Simulation summary

carbon (space group #227), S_C–Si_C complex, charge -1, spin 1/2, about Cs symmetry, nucleus: C with 3 C at 1.45 to 1.53 Å and 1 S at 1.72 Å, 2.98 Å from the atom with the most spin, mean of 2 alike / DFT-HSE06 / smallest-magnitude principal component of the carbon-13 HFC tensor: -0.13 MHz / principal ¹³C hyperfine coupling constant of intermediate magnitude: 1.72 MHz / ¹³C hyperfine tensor eigenvalue with the largest absolute value: 6.62 MHz / core-polarization correction to the ¹³C Fermi-contact hyperfine coupling: -1.60 MHz